Simulation summary

CdTe (F-43m) with In replacing 6.25% of the Cd atoms (9.0×10²⁰ cm⁻³), periodic array of neutral dopants, at the undoped r2SCAN+rVV10 lattice, no spin-orbit coupling | r²SCAN (remark: not checked against measurements; its carriers are neither clearly free nor bound) | mean energy of the majority-spin In s level in the conduction band (above the valence band edge) 1.60 eV | bottom of the majority-spin In s level in the conduction band (above the valence band edge) 1.44 eV | top of the majority-spin In s level in the conduction band (above the valence band edge) 1.67 eV | filling of the majority-spin In s level in the conduction band 90 % | share on In of the majority-spin In s level in the conduction band 33 %